First-principles data

Fe3Al (triiron aluminide) [P63/mmc, hexagonal] by BLYP -> net spin moment 1.6 μ_B/atom; vs lab value: Fe3Al (Fm-3m): saturation moment per atom 1.3 μB
GaF3 (gallium(III) fluoride), film, in (10-10) orientation,, about 7 Å thick, with chlorine in place of the outermost fluorine by GGA-PBEsol -> calculated band gap 4.1 eV
SrCuNiF6 (100) surface [C2, monoclinic], 8.1 Å thick by r²SCAN+rVV10 -> E_vac − E_CBM 5.6 eV
Cu2NiAsS4 [I-42m, tetragonal] by MACE-MPA-0 (machine-learned potential) -> volume 18 Å³/atom
CaRhN [P4/mmm, tetragonal], C atom occupying a N lattice site, 1 out of 8 by HSE06 -> substitution energy 1.5 eV
anticotunnite dimagnesium silicide (010) surface, 6.3 Å thick by LDA -> density of states N(E) averaged over approximately EF ± 0.2 eV 0.410 states/eV per atom
RuAl5 [I4/mcm, tetragonal], Si atom occupying an Al lattice site (2-fold site), 2.5% Si-doped by HSE03 -> density of states N(E) averaged over approximately EF ± 0.4 eV 0.368 states/eV per atom
CdHgZn2Se4 [Pmm2, orthorhombic], neutral Cd-site vacancy, 32-atom supercell, elemental reference states by TM (remark: doubtful: it includes the strain energy of another functional's geometry) -> ΔEf 2.9 eV
A15 Mo3Sn [Pm-3n] by vdW-DF3-opt1 -> density of states N(E) averaged over approximately EF ± 0.4 eV 0.584 states/eV per atom
MgCrO3 [R-3], (10-11) surface, 8.2 Å film by r²SCAN -> ionization energy 4.6 eV
SrCu3, film, in (11-20) orientation,, approximately 10 Å thick by GGA-PBEsol -> work function φ 3.4 eV
Hf3RhCu2Al3 [P31m, trigonal], neutral antisite Rh on the Al sublattice, 54-atom supercell, elemental reference states by MACE-MPA-0 (machine-learned potential) -> ΔEf 0.2 eV